DFT results

CsMgZn3As3 (space group Pmm2)
functional: r2SCAN+SOC
remark: doubtful: it includes the strain energy of another functional's geometry
formation energy: -0.5 eV/atom

K2CaPbO4 (space group P2/m)
functional: r2SCAN+rVV10
formation energy: -1.9 eV/atom

ordered Zn0.5Cd0.5Cl2 (space group P222_1)
functional: OFR2
remark: doubtful: it includes the strain energy of another functional's geometry
formation energy: -1.2 eV/atom

Ba2YZrO6 (space group C2/m)
functional: MS-B86bl
remark: doubtful: it includes the strain energy of another functional's geometry
formation energy: -2.9 eV/atom

MgYAlSi2 (space group P3m1)
functional: vdW-DF3-opt1
formation energy: -0.4 eV/atom

Zr2Ni2GaSb (space group I-42d)
functional: GGA-PBEsol
formation energy: -0.8 eV/atom

Au2Ga2Se3Te (space group R3m)
functional: rev-vdW-DF2
remark: doubtful: it includes the strain energy of another functional's geometry
formation energy: 0.0 eV/atom

ZnRh2Pt (space group I4/mmm)
functional: AM05
formation energy: -0.2 eV/atom